Simulation summary

BaPuO₂ (R3̄m, no. 166) / r2SCAN+U / number of 5p electrons per barium atom in filled states: 5.8 / occupied Ba 5p band centre relative to EF: -14.24 eV / number of 6d electrons per plutonium atom in filled states: 1.4 / occupied Pu 6d band centre relative to EF: -4.46 eV / number of 5f electrons per plutonium atom in filled states: 5.3 / occupied Pu 5f band centre relative to EF: -1.86 eV
La₄CO₃ (Cmmm, no. 65) / r2SCAN meta-GGA / number of 5d electrons per lanthanum atom in filled states: 1.6 / occupied La 5d band centre relative to EF: -2.92 eV / number of 4f electrons per lanthanum atom in filled states: 0.2 / occupied La 4f band centre relative to EF: -2.75 eV / number of 2p electrons per carbon atom in filled states: 3.1 / occupied C 2p band centre relative to EF: -1.60 eV